DFT results

RuCo4InGa2 (I4/mmm)
functional: PET-OMat-S (machine-learned potential)
bulk modulus B: 161 GPa

Zn2SnSe2S2 (P2)
functional: PET-MAD-S 1.6 (machine-learned potential)
bulk modulus B: 46 GPa